Calculations on the neutral point defect Ag_Sc in ScAg₂Sb [P4/mmm] (32 atoms/cell) with r²SCAN-L yield a D(E) averaged from about 0.4 eV below to about 0.4 eV above EF of 0.361 states/eV per atom.
Calculations on the (112̄0) MgZn₂P₂ surface [P3̄m1] (7.8 Å thick film) with MACE-MPA-0 (machine-learned potential) yield a surface energy σ of 0.7 J/m2.
With r2SCAN meta-GGA, we obtain for AgSn₅ [Fmmm] a D(E) averaged from about 0.4 eV below to about 0.4 eV above EF of 0.427 states/eV per atom.
With HSE06 hybrid DFT, we obtain for Zr₆Al₂P [P6̄2m] a D(E) averaged from about 0.4 eV below to about 0.4 eV above EF of 0.668 states/eV per atom.
With DFT-LDA, we obtain for the point defect Si_P (site 2 of 5) in In₅AlP₅Sb [P3m1] (1 out of 15) (remark: doubtful) a net spin magnetic moment per cell of 0.440 μ_B and a maximum local spin moment of 0.065 μ_B.
Calculations on the (010) Pd₅Au surface [C2/m] (4.1 Å thick film) with HSE06 hybrid DFT yield a workfunction of 4.5 eV.
Calculations on LaTiSb₂ [P4/nmm] with r2SCAN meta-GGA yield an a of 4.305 angstrom and a length of lattice vector c of 11.53 angstrom.
Calculations on the point defect W_Au in fcc Au (1 out of 27) with HSE06 hybrid DFT yield a substitution energy E_sub of 3.2 eV.
Calculations on the neutral point defect V_P in Y₄AsP₂ [P2₁/m] (28 atoms/cell) with r²SCAN+SOC yield a D(E) averaged from about 0.4 eV below to about 0.4 eV above EF of 0.620 states/eV per atom.
Calculations on the point defect H_O (site 2 of 6) in MgZnO₂ [Pm] (1 out of 16) with MACE-MPA-0 (machine-learned potential) yield a substitution energy E_sub of 5.2 eV.
With DFT (PBEsol), we obtain for RuFeSi [Cmcm] an E_f of -0.4 eV atom⁻¹.
Calculations on the point defect Pt_Si in CsCl-type RuSi (1 out of 16) with DFT (PBEsol) (remark: doubtful) yield a substitution energy E_sub of 2.6 eV.